First-principles data

Formula	Symmetry	Case	Theory	Remark	Result	experiment
In2AlGaSbAs3	Cm	-	SevenNet-0+D3(BJ) (machine-learned potential)	-	lowest optical phonon at the zone centre (negative if imaginary) 61.26 cm⁻¹	-
MnRuBi<sub>4</sub>	P2/m, no. 10	-	MACE-MPA-0 (machine-learned potential)	not the ground state	lowest optical phonon at the zone centre (negative if imaginary) 53.59 cm⁻¹	-
CdZrCu<sub>4</sub>	F-43m, no. 216	-	GGA-PBEsol	-	lowest optical phonon at the zone centre (negative if imaginary) 113.4 cm⁻¹	-
Fe<sub>4</sub>Pd<sub>5</sub>	I4/mmm, no. 139	-	r²SCAN	-	lowest optical phonon at the zone centre (negative if imaginary) 60.76 cm⁻¹	-
CsRb<sub>2</sub>Ir<sub>3</sub>O<sub>6</sub>	Cm, no. 8	-	MACE-MPA-0 (machine-learned potential)	-	lowest optical phonon at the zone centre (negative if imaginary) 48.04 cm⁻¹	-
ordered CuGaS<sub>0.5</sub>Te<sub>1.5</sub>	C2, no. 5	+3.6% shear, axes [100] and [010]	PET-OMat-S+D3(BJ) (machine-learned potential)	-	lowest optical phonon at the zone centre (negative if imaginary) 52.66 cm⁻¹	-
Mg<sub>2</sub>SiO<sub>4</sub> (magnesium orthosilicate)	P-3m1, no. 164	-	GGA-PBEsol	-	lowest optical phonon at the zone centre (negative if imaginary) 145.4 cm⁻¹; mean electronic relative permittivity 2.896; long-wavelength refractive index (mean over directions) 1.702; birefringence (extraordinary less ordinary index) 0.027	Mg2SiO4 (forsterite): refractive index 1.67 (at 589 nm, single value for birefringent crystal); Mg2SiO4 (forsterite, Pnma): size of the birefringence 0.035 (at 589 nm, gamma minus alpha)
MgZn7O8	P3m1	+3% biaxial strain in the (0001) plane, other dimensions held	GGA-PBEsol	-	lowest optical phonon at the zone centre (negative if imaginary) 93.30 cm⁻¹	-
KLi<sub>2</sub>F<sub>3</sub>	Immm, no. 71	-	AM05	-	lowest optical phonon at the zone centre (negative if imaginary) 127.3 cm⁻¹	-
ordered Hf<sub>0.5</sub>Ti<sub>0.5</sub>Au	P4mm, no. 99	-	MACE-MPA-0 (machine-learned potential)	-	lowest optical phonon at the zone centre (negative if imaginary) 91.95 cm⁻¹	-
BaLuAgSe<sub>3</sub>	Cmcm, no. 63	-	PET-OMAD-S (machine-learned potential)	-	lowest optical phonon at the zone centre (negative if imaginary) 35.54 cm⁻¹	-
Y2ScPt6Pd3	C2/m	-	GGA-PBEsol	-	lowest optical phonon at the zone centre (negative if imaginary) 76.89 cm⁻¹	-
TaAg<sub>2</sub>Al<sub>3</sub>	P4mm, no. 99	-	MACE-MPA-0 (machine-learned potential)	-	lowest optical phonon at the zone centre (negative if imaginary) 47.46 cm⁻¹	-
Cs2K2Mg4SbAs3	I4mm	-0.75% biaxial strain in the (001) plane	HSE	-	lowest optical phonon at the zone centre (negative if imaginary) 50.46 cm⁻¹	-
Cd<sub>2</sub>HgS<sub>2</sub>Te	Imm2, no. 44	(010)-plane biaxial strain: +3%	Stillinger-Weber (force field)	-	lowest optical phonon at the zone centre (negative if imaginary) 67.59 cm⁻¹	-
Sn<sub>2</sub>BiSbSe<sub>5</sub>	Cm, no. 8	-	PET-MAD-S 1.6 (machine-learned potential)	-	lowest optical phonon at the zone centre (negative if imaginary) -72.53 cm⁻¹	-
La<sub>2</sub>PtCu	Amm2, no. 38	(100)-plane biaxial strain: -1.2%	GGA-PBEsol	-	lowest optical phonon at the zone centre (negative if imaginary) 69.76 cm⁻¹	-
Cd3HgTl4Cl4	I-42m	+2.4% biaxial strain in the (001) plane	r²SCAN	-	lowest optical phonon at the zone centre (negative if imaginary) 11.61 cm⁻¹	-
CaAg<sub>2</sub>Sn<sub>3</sub>	P6/mmm, no. 191	fixed BaAg<sub>2</sub>Sn<sub>3</sub> cell	BLYP	-	lowest optical phonon at the zone centre (negative if imaginary) -43.87 cm⁻¹	-
Sr<sub>2</sub>AlNbO<sub>6</sub> (strontium aluminum niobate)	I4/m, no. 87	-	r²SCAN	doubtful	lowest optical phonon at the zone centre (negative if imaginary) 43.58 cm⁻¹; mean electronic relative permittivity 4.237; long-wavelength refractive index (mean over directions) 2.058	-
AgRuAu<sub>2</sub>	I-4m2, no. 119	-	SevenNet-0 (machine-learned potential)	doubtful: it relaxed to a cell whose proportions differ from the given one's by over 8%	lowest optical phonon at the zone centre (negative if imaginary) 69.58 cm⁻¹	-
hcp hafnium	-	(10-10)-plane biaxial strain: +1%	HSE	-	lowest optical phonon at the zone centre (negative if imaginary) 37.44 cm⁻¹	-
LuCuSi	P63mc	+3% biaxial strain in the (0001) plane, other dimensions held	GGA-PBEsol	-	lowest optical phonon at the zone centre (negative if imaginary) 95.42 cm⁻¹	-
MgYIr<sub>2</sub>Ga<sub>2</sub>	P-3m1, no. 164	(0001)-plane biaxial strain: -1%	MACE-MPA-0 (machine-learned potential)	-	lowest optical phonon at the zone centre (negative if imaginary) 28.88 cm⁻¹	-